Computed values

AlB2-type VB2 (space group P6/mmm), Al substituting for B, 1 in 16 by r2SCAN+SOC (remark: doubtful: it includes the strain energy of another functional's geometry) -> energy of substitution 4.5 eV
cubic La6C2BiSb (space group Fm-3m) by SOGGA -> incompressibility 69 GPa
tetragonal YNi2SiP (space group I4mm) by DFT-PBEsol -> E_form -1.1 eV atom⁻¹
CsCl-type CoSi, Nb-for-Co substitution, 12.5% Nb-doped by DFT (r2SCAN) (remark: doubtful) -> total magnetization of the cell 4.641 μB, largest single-site spin moment (m_max) 0.942 μB